Mo (110), bare, reaction Ru(tmm)(CO)3 → C7H5O3Ru* + H* (by C-H scission; Ru(tmm)(CO)3 = tricarbonyl(trimethylenemethane)ruthenium) at a full inhibitor layer of butanethiol (bound by BuSH → C4H9S* + ½ H2; 5.9 per nm²), 1.54 nm² cell, gas at 10 Pa / transition-state theory on r2SCAN+rVV10 (remark: not checked against measurements; from a constrained structure, not a true saddle; the inhibitors move aside, over an unknown barrier; with estimated vibrations) / log10 of the prefactor of the reaction from the adsorbed state in s⁻¹ at 250 °C: 10.6 / log10 of the rate constant from the adsorbed state in s⁻¹ at 250 °C: -22.8
reaction SnH(CF3)(g) + e⁻ → SnH(g) + CF3⁺(g) + 2e⁻ / PBE0-D3(BJ)//ωB97X-D3(BJ) (remark: not checked against measurements) / thermochemical onset at 0 K: 11.30 eV
Hf2Hg (I4/mmm, tetragonal), r2SCAN structure / HSE06 + Boltzmann transport with a constant mean free path (remark: not checked against measurements; the lattice has imaginary phonons at 295 K in one or more functionals) / transverse Lorentz-force magnetoresistance Δρ/ρ (mean over three axes, B × MFP = 100 T nm): 0.85 % / transverse Lorentz-force magnetoresistance Δρ/ρ (mean over three axes, B × MFP = 1000 T nm): 32 % / longitudinal Lorentz-force magnetoresistance Δρ/ρ0 (three-axis mean, B × mean free path = 100 T nm): 0.21 % / longitudinal Lorentz-force magnetoresistance Δρ/ρ0 (three-axis mean, B × mean free path = 1000 T nm): 7.5 %
Bi-doped Ge (Fd-3m, 2.0×10²⁰ cm⁻³, 0.463 at.% substitutional Bi), periodic array of neutral dopants, at the undoped r2SCAN lattice, no spin-orbit coupling, conduction band edge taken at L / TASK on r2SCAN geometries (remark: not checked against measurements) / electron Fermi energy (EF − Ec) from the unperturbed host band structure at the same carrier concentration: 0.199 eV / D(EF) for rigid bands of the pure host at matched electron density: 1.6e+21 per eV per cm³
reduced-density amorphous InGaZnO4 (ρ = 5.24 g cm⁻³), O atom (bonded to 1 In and 2 Ga; 3.96 Å from the defect) at an O vacancy holding one H (charge +1; as H on metal; the missing O was bonded to 1 In, 1 Ga and 1 Zn; nearest metals Zn at 1.8 Å, In at 2.0 Å, Ga at 2.8 Å, Zn at 3.0 Å and Zn at 3.3 Å) / HSE06 on r2SCAN geometries (remark: such values missed their lab check; a learned potential made the glass; the structure isn't a minimum in HSE06) / C_Q (e²qQ/h) of ¹⁷O: 6.15 MHz
vapor-phase elimination of atomic F from BOF2 to give BOF / CCSD(T)//ωB97X-D3(BJ) (remark: not checked against measurements) / bond dissociation energy at 0 K: 3.09 eV
H-covered 4H-SiC(0001), neutral Ga atom on Si's site, 0.98 nm² cell / rev-vdW-DF2//r2SCAN+rVV10 (remark: r2SCAN+rVV10 missed its lab check; a state is metallic, and so sensitive to the k-mesh) / segregation energy from the fifth atomic layer to the top atomic layer (negative if favourable): 0.06 eV / segregation energy from the fifth atomic layer to the third atomic layer (negative if favourable): 0.03 eV / segregation energy from the fifth atomic layer to the top atomic layer, with that site's H gone to the gas as ½ H2 (negative if favourable): -0.79 eV
OH adlayer on the Si-terminated Mo3Si (110) facet, 1.35 nm² cell / RPBE//rev-vdW-DF2 (remark: not checked against measurements; lies above a mixture of thinner and denser layers in rev-vdW-DF2) / average formation energy per adsorbate at a coverage of 3.0 nm⁻², relative to gas-phase H2O and H2: -0.49 eV / average formation energy per adsorbate at a coverage of 5.9 nm⁻², relative to gas-phase H2O and H2: -0.43 eV
RuAl (Pm-3m, cubic), unsupported Ø 0.57 nm nanowire with [111] axial orientation, made, 10 atoms per repeat, as Al5Ru5, 300 K, current along the wire / r²SCAN (remark: not checked against measurements; magnetic here, unlike the bulk, perhaps spuriously; a lower magnetic state may have been missed) / ballistic conductance for a Fermi level shift of -0.2 eV: 2.07 G₀ / ballistic conductance for a Fermi level shift of -0.1 eV: 2.13 G₀ / ballistic conductance for a Fermi level shift of +0.1 eV: 1.80 G₀ / ballistic conductance for a Fermi level shift of +0.2 eV: 2.30 G₀
zinc-blende SiGe, Cu at the Si position, an ordered alloy, charge -2, spin 1/2, about Cs symmetry, nucleus: Cu with 4 Ge at 2.32 to 2.36 Å, part of the defect, 2.36 Å from the atom with the most spin / DD-PBE0 on HSE06 geometries / ∫(ρ↑ − ρ↓) dV over the atom's Voronoi cell: 0.189 electrons
adsorbed CH3CHCH on Si-terminated CoSi2(111) / RPBE//rev-vdW-DF2 (remark: the same calculation in rev-vdW-DF2 missed its lab check) / ΔE_form (ref. CH4(g) and H2(g)): 3.21 eV
cyclic adsorbate cyclo[C(CF3)CHC(CF3)OSiO] on a Rh(111) slab / rev-vdW-DF2 / minimum adsorbate–surface C–Rh distance: 2.13 Å / minimum adsorbate–surface O–Rh distance: 2.28 Å / minimum adsorbate–surface Si–Rh distance: 2.28 Å / longest F-C bond length in the adsorbate: 1.37 Å / max. C-C bond length (adsorbate): 1.54 Å / longest C-O bond length in the adsorbate: 1.45 Å
structurally distorted (100)-oriented cubic TaN with a bare surface, surface Ta atom (bonded to 5 N, and to C of the adsorbate; 0.3 Å below the adsorbate-free surface's top heavy atom; one of 2 alike) beside intact adsorbed Mo(CO)6, coverage 0.65 per nm² / r2SCAN ΔSCF on r2SCAN+rVV10 geometries (remark: its lab check passed, but had no case like this; the thin slab distorts; the surface is metastable, as it has a lower form; the slab is probably too thin, so it may be 0.4 eV off; its calibration, in a metal, may not carry over) / Ta 4f7/2 core-electron binding energy (CEBE) from EF on a scale anchored to one measured line: 23.49 eV
rutile TiO2 with 2 Ti replaced by Al and 1 oxygen vacancy in a supercell of 8 formula units, lowest arrangement found, (001) film at -1% biaxial strain, space group Cm / r2SCAN+rVV10 (remark: not checked against measurements) / calculated energy band gap: 2.6 eV
gaseous TeF, name: tellurium monofluoride / ωB97M-V//ωB97X-D3(BJ) / Te 5p component of the MO hosting the attached electron after geometry relaxation of the anion: 94 % / F 2p component of the MO hosting the attached electron after geometry relaxation of the anion: 5 % / rms radius of the added electron's orbital at the anion equilibrium geometry: 1.7 Å
beta-Si3N4 (P63/m, hexagonal), complex of interstitial H and Ti at the Si position, charge 0, spin 1/2, about Cs symmetry, nucleus: H with 1 N at 1.03 Å and 1 Ti at 2.32 Å, part of the defect, 2.32 Å from the atom with the most spin / DD-PBE0 on HSE06 geometries / isotropic ¹H HFCC a_iso: 4.61 MHz / ¹H anisotropic hyperfine constant b (A∥ = a + 2b): 5.98 MHz / ∫(ρ↑ − ρ↓) dV over the atom's Voronoi cell: 0.015 electrons
a-In–Ga–Zn–O with cation ratio In:Ga:Zn = 1:2:1, O atom (of a hydroxyl; neighbours Ga at 2.05 Å (which has 5 O), Ga at 2.20 Å (4 O), In at 2.40 Å (7 O); H at 0.984 Å; 0.98 Å from the defect) at interstitial H (charge -1; as a hydroxyl; nearest metals Ga at 2.5 Å, Ga at 2.6 Å, Ga at 2.6 Å, Ga at 2.6 Å and In at 2.6 Å) / HSE06 ΔSCF on r2SCAN geometries (remark: a learned potential made the glass; metals trap two of the electrons, and in HSE06 such forms are almost never as stable as charge +1; without the cell's charged background, about 0.2 eV higher per unit of positive charge) / O 1s chemical shift in binding energy, referenced to the average of all O sites in the defect-free film: 0.17 eV
gaseous PtCl2, name: platinum dichloride / PBE0-D3(BJ)//ωB97X-D3(BJ) (remark: not checked against measurements) / vertical ionization potential: 10.42 eV / adiabatic ionization potential: 10.39 eV / E(neutral) − E(anion) with both at the neutral equilibrium geometry: 3.30 eV / AEA: 3.41 eV / VDE (anion): 3.58 eV
unimolecular gas-phase decomposition of Si(CF3)4 to Si(CF3)3 + CF3 / r2SCAN-D4//ωB97X-D3(BJ) (remark: not checked against measurements) / bond dissociation energy at 0 K: 3.25 eV
unsupported w-ZnO(10-10) film (P6_3mc, 6 cation layers), 2×1 cell, with 2 × (O replaced by NH) on each face per 34 Å² cell / r2SCAN+rVV10 (remark: not checked against measurements) / cation Bader charge averaged over cation layer 1 on both sides (layer 1 = outermost): 1.16 e / cation Bader charge averaged over cation layer 2 on both sides (layer 1 = outermost): 1.26 e / cation Bader charge averaged over cation layer 3 on both sides (layer 1 = outermost): 1.27 e
Ga0.75Sc0.25N in the NaCl (B1) structure containing 12.5% yttrium on the metal sites, stress-free, one quasi-random Ga30Sc12Y6N48 cell / r²SCAN (remark: the same calculation in r2SCAN+rVV10 missed its lab check) / energy above the wurtzite phase: 398.1 meV per formula unit
Sn on pristine free-standing 1L h-BN (single atom) / RPBE on r2SCAN+rVV10 geometries (remark: not checked against measurements; assumes that the spin changes freely) / through-plane migration barrier across the sheet from the landing site: 8.14 eV
free pair of neutral potassium and tellurium atoms, lowest electronic state found, spin-unrestricted / scalar-relativistic r2SCAN / net number of unpaired spins at a separation of 2.2 Å: 1 / net number of unpaired spins at a separation of 2.4 Å: 1 / net number of unpaired spins at a separation of 2.6 Å: 1
gaseous TiHI3 / ωB97X-D3(BJ) / dipole moment μ: 0.35 D
InP (F-43m, cubic), in biaxial tension in (111), equal strains in the plane, free along its normal / r²SCAN / E_strain at 0.8% biaxial strain: 1.5 meV/atom / E_strain at 2% biaxial strain: 9.1 meV/atom / E_strain at 4% biaxial strain: 34.7 meV/atom / E_strain at 6% biaxial strain: 74.6 meV/atom / E_strain at 8% biaxial strain: 126.5 meV/atom / E_strain at 10% biaxial strain: 188.2 meV/atom
metal-insulator-metal stack (amorphous Al2O3, TaN(001) electrodes, O excess of 4.8 atoms/nm²), model's 9 Ta atoms bonded to six N and one Ta in the electrode in a stack / PBEsol on r2SCAN geometries (remark: atoms' shifts narrowly missed their lab check; one small model of the interface; the stack has a lower, rebuilt form) / average initial-state shift of the tantalum 4f binding energy with respect to its mean value inside the electrode: -0.24 eV / lower end of the range of initial-state Ta 4f XPS shifts relative to the mean line within the electrode: -0.41 eV / upper end of the range of initial-state Ta 4f XPS shifts relative to the mean line within the electrode: -0.04 eV
an isolated pair of neutral B and C atoms, lowest electronic state found, relative to the separate atoms / scalar-relativistic PBE0 (remark: not checked against measurements) / V(r = 0.6 Å): 58.84 eV / V(r = 0.7 Å): 35.87 eV / V(r = 0.8 Å): 19.96 eV / V(r = 0.9 Å): 9.481 eV / V(r = 1 Å): 3.044 eV / V(r = 1.1 Å): -0.928 eV
Cu2Al3 (P-3m1, trigonal), Cu on the Al site, site of multiplicity 1 and symmetry -3m. / r²SCAN / relaxation volume in a 135-site supercell: -3.4 Å3 / Bader net charge of the copper atom in the antisite defect: -0.16 e
electron-attachment-induced cleavage of vapor-phase SiF2Cl2 into neutral SiF2Cl and the atomic chlorine anion / r2SCAN-D4//ωB97X-D3(BJ) (remark: not checked against measurements) / thermochemical onset at 0 K: 1.24 eV
bare (110)-oriented tungsten surface, surface W atom (bonded to 10 W, and to 2 O and Ru of the adsorbate; 0.1 Å above the adsorbate-free surface's top heavy atom) beside reacted RuO4 (split into Ru (on W) and 4 × O (on W)), coverage 0.88 per nm² / r2SCAN ΔSCF on r2SCAN+rVV10 geometries (remark: its lab check passed, but had no case like this; other products may be lower) / W 4f7/2 core-electron binding energy (CEBE) from EF on a scale anchored to one measured line: 31.88 eV / tungsten 4f7/2 core-electron binding energy shift (ΔCEBE) from the same level in the substrate: 0.49 eV / initial-state part of BE(W 4f7/2) − BE(substrate W 4f7/2): 0.66 eV / W 4f7/2 XPS shift due to final-state effects, measured from the substrate's own peak: -0.17 eV
Mo(NH3)Cl5* dissociation to Mo(NH3)Cl4* and Cl* on the Mo/N termination of β-Mo2N(001) / optB88-vdW//rev-vdW-DF2 (remark: the same calculation in rev-vdW-DF2 missed its lab check; further bonds break past the saddle) / activation energy (Ea) relative to the adsorbed reactant state: 0.68 eV
SiCl2(ads) → SiCl(ads) + Cl(ads) on TiSi2(111) (C54 phase, Si termination, Si precoverage 17.6 nm⁻²), 1.36 nm² cell / optB88-vdW//rev-vdW-DF2 (remark: not checked against measurements; the surface itself rearranges; the layer rearranges into a lower form than its reference; an adsorbed state may be short-lived; the layer has a lower arrangement that the search missed; the search may have missed a lower arrangement of the layer) / energy of reaction with all species adsorbed separately: -0.03 eV